Calculated properties

In-Zn-O in the amorphous phase (In:Zn at. ratio 5:1), H atom (neighbours In at 1.92 Å (which has 4 O), In at 1.97 Å (4 O), In at 2.39 Å (5 O); nearest O at 2.66 and 2.79 Å) at an O vacancy holding two H (charge +2; as one H on metal and a hydroxyl; the missing O was bonded to 3 In; nearest metals In at 2.1 Å, In at 2.1 Å, In at 2.3 Å, In at 3.4 Å and In at 3.6 Å) | r2SCAN (remark: such values missed their lab check, which had only other elements; a learned potential made the glass; includes a lasting rearrangement of the glass) | C_Q (e²qQ/h) of ²H 0.050 MHz | η (EFG) 0.19
Ru at the fcc Rh Σ5 (310)[001] symmetric tilt GB, substituting for Rh 1.8 Å from the boundary plane, one solute atom per 0.91 nm² | r2SCAN (remark: this method missed its lab check) | segregation energy relative to a substitutional site in bulk Rh (negative = favorable segregation) 0.02 eV
NH on Ir(111) in the presence of 5.8 nm⁻² of preadsorbed NH, 1.03 nm² cell | r2SCAN+rVV10//rev-vdW-DF2 (remark: the same calculation in rev-vdW-DF2 missed its lab check on clean surfaces) | formation energy relative to NH3(g) and H2(g) 0.62 eV | ΔE_ads relative to the clean surface (positive = weaker adsorption) 0.86 eV
H2O + GeF3(GeH3) reaction yielding GeH4 + GeF3(OH) in water, undissociated molecules at 1 mol/L in pure water, no explicit solvent | ωB97M-V/SMD//B3LYP-D4 (remark: checked against only a few measurements) | reaction free energy at 25 °C 29.9 kJ mol⁻¹ | E_el(products) − E_el(reactants) 48.5 kJ mol⁻¹
cyclo-CH2CH2CH2CH2CH adsorbed on Mo(111) | optB88-vdW//rev-vdW-DF2 (remark: the same calculation in rev-vdW-DF2 missed its lab check) | formation energy relative to CH4(g) and H2(g) 3.15 eV
CoOI2 → CoOI + I (gas phase) | r2SCAN-D4//ωB97X-D3(BJ) (remark: not checked against measurements; a ground state's spin is unsure; an electronic state is unsure) | ΔE_diss(0 K) 0.89 eV
amorphous InGaZnO4 (a-InGaZnO4), O atom (bonded to 1 Ga and 2 Zn; 2.81 Å from the defect) at an O vacancy holding one H (charge -1; as H on metal; the missing O was bonded to 2 Ga and 2 Zn; nearest metals Zn at 2.0 Å, Ga at 2.0 Å, Zn at 2.0 Å, Ga at 2.4 Å and Zn at 3.3 Å) | HSE06 on r2SCAN geometries (remark: such values missed their lab check; a learned potential made the glass; metals trap two of the electrons, and in HSE06 such forms are almost never as stable as charge +1) | C_Q(¹⁷O) 5.15 MHz
ZnTe, interstitial W atom | r2SCAN+rVV10 with HSE06 band edges (remark: a lower state may be missing; such peaks were too low in GaN) | vertical emission energy for radiative hole capture by the 0 state 1.16 eV
gas-phase dissociative ionization e⁻ + Ga(NHMe) → Ga⁺ + NHMe + 2 e⁻ | ωB97M-V//ωB97X-D3(BJ) (remark: not checked against measurements) | E_th (thermochemical, 0 K) 9.22 eV
gas-phase dissociative ionization e⁻ + HNEt2 → NHEt⁺ (rearranged) + C2H5 + 2 e⁻, parent molecule: diethylamine | CCSD(T)//ωB97X-D3(BJ) | E_th (thermochemical, 0 K) 8.82 eV
pair of neutral Mn and As atoms in vacuum, lowest electronic state found, head-on collision, by centre-of-mass energy | scalar-relativistic PBE0 (remark: not checked against measurements) | internuclear separation at closest approach for E = 1000 eV 0.544 Å | internuclear separation at closest approach for E = 3000 eV 0.384 Å
gas-phase reaction Bi(vinyl)Cl2 → BiCl2 + vinyl | ωB97M(2)//PBE0-D3(BJ) (remark: not checked against measurements) | DH_298 (bond dissociation enthalpy) 241.4 kJ mol⁻¹